Simulation summary

1L-PtSeTe/1L-SnS2 was studied in HSE06 with r²SCAN's spin-orbit shift (remark: unreliable, as it has next to no gap), where its theoretical energy gap of the bottom layer equals 2.457 eV and its theoretical energy gap of the top layer equals 1.131 eV. SnS2 on In2Se3-tet was studied in HSE06 with r²SCAN's spin-orbit shift, where its theoretical energy gap of the bottom layer equals 1.504 eV and its theoretical energy gap of the top layer equals 2.457 eV. 1L-MoSSe/1L-WS2 was studied in HSE06 with r²SCAN's spin-orbit shift, where its theoretical energy gap of the bottom layer equals 2.044 eV and its theoretical energy gap of the top layer equals 1.938 eV. Within HSE06 with r²SCAN's spin-orbit shift, 1L-SnS2/1L-ZrNCl is found to have a theoretical energy gap of the bottom layer of 2.881 eV and a theoretical energy gap of the top layer of 2.457 eV. 1L-MoTeSe/1L-MoTe2 was studied in HSE06 with r²SCAN's spin-orbit shift, where its theoretical energy gap of the bottom layer equals 1.367 eV and its theoretical energy gap of the top layer equals 1.592 eV. 1L-PtTeSe/1L-SnS was studied in HSE06 with r²SCAN's spin-orbit shift, where its theoretical energy gap of the bottom layer equals 2.126 eV and its theoretical energy gap of the top layer equals 1.131 eV. 1L-HfS3/1L-SnS2 was studied in HSE06 with r²SCAN's spin-orbit shift, where its theoretical energy gap of the bottom layer equals 2.457 eV and its theoretical energy gap of the top layer equals 1.937 eV. Within HSE06 with r²SCAN's spin-orbit shift, 1L-SbI3/1L-GaSe is found to have a theoretical energy gap of the bottom layer of 2.983 eV and a theoretical energy gap of the top layer of 2.416 eV.